Task: estimate the harmonic transition-state theory on rev-vdW-DF2 result for decomposition of surface-bound Ir(cyclo-C(CHCH$_3$)CHCHCHCH) to adsorbed Ir and adsorbed cyclo-C(CHCH$_3$)CHCHCHCH on iridium (211) (remark: this method missed its lab check on barriers; an adsorbate's ring lies on the surface, and has nearly left its metal; the saddle has no imaginary mode on a rigid slab).
Answer: lg(k$_{fwd}$/s⁻¹) at 200 °C 2.6, lg(k$_{fwd}$/s⁻¹) at 300 °C 4.4 and lg(k$_{fwd}$/s⁻¹) at 400 °C 5.7

Task: estimate the harmonic transition-state theory on optB88-vdW//rev-vdW-DF2 result for the reaction Ru(cyclo[CCHCHCHCH])(C2H5)(CO)2* → Ru(C2H5)(CO)2* + cyclo[CCHCHCHCH]* on Ru(10-11) (remark: the same calculation in rev-vdW-DF2 missed its lab check on barriers; a ligand is bound by another atom than usual; an adsorbate's ring lies on the surface, and has nearly left its metal).
Answer: lg(k$_{fwd}$/s⁻¹) at 200 °C 5.5, lg(k$_{fwd}$/s⁻¹) at 300 °C 7.1 and lg(k$_{fwd}$/s⁻¹) at 400 °C 8.2

Task: estimate the harmonic transition-state theory on r2SCAN+rVV10//rev-vdW-DF2 result for the reaction Rh(acac)(cod)* → Rh(acac)* + cod* on Rh(211) precovered with 7.9 NH per nm² (1.78 nm² cell, acac: acetylacetonate, cod: 1,5-cyclooctadiene) (remark: the same calculation in rev-vdW-DF2 missed its lab check on clean surfaces' barriers; the surface itself rearranges; the path may rise further; only an estimate, as no saddle converged; the slab's lower magnetic state isn't used; may be too fast, as any rise to the separated fragments isn't counted).
Answer: lg(k$_{fwd}$/s⁻¹) at 200 °C -5.6, lg(k$_{fwd}$/s⁻¹) at 300 °C -2.5, lg(k$_{fwd}$/s⁻¹) at 400 °C -0.3 and base-10 logarithm of the reaction probability per incident gas molecule at 300 °C, if not blocked by the layer -7.0

Task: estimate the harmonic transition-state theory on RPBE//rev-vdW-DF2 result for *MoOF$_4$ → *MoOF$_3$ + *F on NH*-precovered Mo(110), 10.7 NH* nm⁻² (surface cell area 1.12 nm²) (remark: the barrier may be too high, as the path starts above the reactants' lowest state; the layer rearranges into a higher form than its reference, and a lower one may exist; may be too fast, as any rise to the separated fragments isn't counted).
Answer: lg(k$_{fwd}$/s⁻¹) at 200 °C 5.3, lg(k$_{fwd}$/s⁻¹) at 300 °C 6.6, lg(k$_{fwd}$/s⁻¹) at 400 °C 7.5 and base-10 logarithm of the reaction probability per incident gas molecule at 300 °C, if not blocked by the layer -5.6